Simulation summary

According to CCSD(T)//ωB97X-D3(BJ), gaseous TiCl4(PH3) (name: tetrachloro(phosphine)titanium) (remark: not checked against measurements; DFT may falsely share the charge between the ion's pieces) has an IP_ad (cation is a complex of weakly interacting fragments) of 9.39 eV.
According to r2SCAN-D4//ωB97X-D3(BJ), gaseous V(NtBu)Br3 (name: tribromo(tert-butylimido)vanadium) (remark: not checked against measurements) has an ionization energy (adiabatic) of 8.91 eV.
At the PBE0-D3(BJ)//ωB97X-D3(BJ) level, gaseous Te(NEtMe)2 (name: bis(ethylmethylamido)tellurium) (remark: not checked against measurements; the ion is at best metastable) shows an ionization energy (adiabatic) of 6.82 eV.
According to ωB97M-V//ωB97X-D3(BJ), gaseous Mo(CO)4(py) (name: tetracarbonyl(pyridine)molybdenum) (remark: not checked against measurements; far from the other functionals) has an ionization energy (adiabatic) of 6.74 eV.
At the ωB97M-V//ωB97X-D3(BJ) level, gaseous Pt(NH2) (name: amidoplatinum) (remark: not checked against measurements) shows an ionization energy (adiabatic) of 8.27 eV.
At the ωB97M-V//ωB97X-D3(BJ) level, gaseous Cr(CO)(NO) (name: carbonyl(nitrosyl)chromium) (remark: not checked against measurements; spin-contaminated) shows an ionization energy (adiabatic) of 6.97 eV.
According to ωB97M-V//ωB97X-D3(BJ), gaseous BCl2(NiPr2) (name: dichloro(diisopropylamino)borane) (remark: not checked against measurements) has an ionization energy (adiabatic) of 8.55 eV.